Computed values

We ran DFT (r2SCAN) on the (110) surface of CuHfPd2 (P4/mmm, No. 123) (film thickness 4.7 Å) (remark: doubtful) and found that its work function φ is 4.15 eV.

When Al7GeMg4 (C2, No. 5) (well-separated dopants) is calculated with hybrid DFT (HSE06), the D(E) averaged from about 0.4 eV below to about 0.4 eV above EF is 0.372 states/eV per atom.

We ran optB88-vdW on AlCu4Sc (F-43m, No. 216) and found that its D(E) averaged from about 0.4 eV below to about 0.4 eV above EF is 0.287 states/eV per atom.

We ran PBEsol+DMFT on Al5CoPd4 (P4/mmm, No. 123) and found that its maximum long-time d-shell magnetic moment in the paramagnetic phase is 0.319 Bohr magnetons, its largest instantaneous d-shell moment m_inst is 1.328 Bohr magnetons and its quasiparticle mass enhancement is 1.333.

When the (10-10) surface of Ca2RhZn3 (P63/mmc, No. 194) (film thickness 9.2 Å) is calculated with DFT (r2SCAN), the mean nearest-neighbour distance is 2.741 Å, the film thickness (nucleus to nucleus) is 7.950 Å and the minimum distance between any two atoms is 2.515 Å.

We ran PET-MAD-S 1.6 (machine-learned potential) on Al2BaGa3Zn2 (Cm, No. 8) and found that its transverse elastic wave velocity in the polycrystal is 2.305 km/s and its Debye characteristic temperature from elastic data is 281.9 K.

When Al replacing Si (Al(Si)) (site 1 of 2) in AgCaLaSi3 (Fmmm, No. 69) (substituted fraction x = 1/12) is calculated with AM05, the D(E) averaged from about 0.4 eV below to about 0.4 eV above EF is 0.365 states/eV per atom.

When Hf replacing Ta (Hf(Ta)) (next to 8 Ta) in MoTa7 (Cmmm, No. 65) (7.14% Hf-doped) is calculated with DFT (r2SCAN), the D(E) averaged from about 0.4 eV below to about 0.4 eV above EF is 1.167 states/eV per atom.

We ran DFT (r2SCAN) on I substituting for S in wurtzite CdS (P63mc) (1 in 24) and found that its calculated widest DOS gap near the Fermi level EF is 1.585 eV and its calculated HOMO-LUMO energy gap ΔEHL is 0.000 eV. In experiments on undoped CdS (wurtzite, P63mc), the band gap is 2.42 eV (at Γ).

When vanadium replacing Cr (site 1 of 2) in CCr2Mo2N3 (P3m1, No. 156) (25% V-doped) is calculated with DFT (LDA), the D(E) averaged from about 0.4 eV below to about 0.4 eV above EF is 0.474 states/eV per atom.

When a neutral Ti vacancy defect (Vac(Ti)) in AlNiPdTi (F-43m, No. 216) (supercell size: 32 atoms) is calculated with DFT (LDA), the D(E) averaged from about 0.4 eV below to about 0.4 eV above EF is 0.703 states/eV per atom.

When a substitutional Zr atom (Zr(Pd)) in fcc palladium (substituted fraction x = 1/27) is calculated with DFT (r2SCAN), the lattice parameter a is 3.921 Å, the average distance from the dopant site to its 12 nearest neighbors is 2.765 Å and the change in average atomic volume is 1.164 %.